First-principles data

monoclinic (P21/c) Hf0.5Zr0.5O2 with Ca on 3.12% of the cation sites and Ta on 6.25% of the cation sites, stress-free, one quasi-random Zr15Hf14Ta2CaO64 cell / r²SCAN+rVV10 (remark: not checked against measurements) / bulk modulus K (VRH): 175 GPa / shear modulus (Voigt–Reuss–Hill average): 97 GPa
Y,W-codoped polar orthorhombic ZrO2 (Pca2₁) with 6.25% Y and 3.12% W on the cation sites, fully relaxed Zr29Y2WO64 supercell, one special quasi-random structure / LDA (remark: not checked against measurements) / bulk modulus K (VRH): 217 GPa / shear modulus (Voigt–Reuss–Hill average): 106 GPa
monoclinic (P21/c) HfO2 with Ca on 3.12% of the cation sites and Ta on 6.25% of the cation sites, stress-free, one quasi-random Hf29Ta2CaO64 cell / r²SCAN+rVV10 (remark: not checked against measurements) / bulk modulus K (VRH): 186 GPa / shear modulus (Voigt–Reuss–Hill average): 102 GPa
Y,V-codoped polar orthorhombic HfO2 (Pca2₁) with 6.25% Y and 6.25% V on the cation sites, fully relaxed Hf28Y2V2O64 supercell, one special quasi-random structure / LDA (remark: not checked against measurements) / bulk modulus K (VRH): 163 GPa / shear modulus (Voigt–Reuss–Hill average): 95 GPa
Y,V-codoped polar orthorhombic HfO2 (Pca2₁) with 9.38% Y and 9.38% V on the cation sites, fully relaxed Hf26Y3V3O64 supercell, one special quasi-random structure / HSE06 (remark: not checked against measurements; the polar phase is strongly distorted; uncertain, as one strain is very soft) / bulk modulus K (VRH): 131 GPa / shear modulus (Voigt–Reuss–Hill average): 44 GPa